{"formula": "uncovered W(110) vs. NH₂/NH-terminated amorphous Si₃N₄ (4.3 and 4.3 per nm² respectively)", "case": "initial uptake of triethylaluminium after the inhibitor (dimethylamino)trimethylsilane (100 Pa; a layer with a one-molecule gap in each cell wherever it stays), p_precursor = 10 Pa", "xc": "transition-state theory on rev-vdW-DF2//r2SCAN+rVV10 (no better than guessing on published processes)", "remark": "this method missed its lab check on sticking probabilities; first steps on ideal surfaces, not a film's selectivity; one patch of a glass that a learned potential made; the slab has a lower form; this approach missed its lab check on selectivity; uptake on W(110) may be too high", "log10 of the uptake rate ratio of W(110) to Si₃N₄ at 150 °C": 0.1, "log10 of the uptake rate ratio of W(110) to Si₃N₄ at 250 °C": 0.9}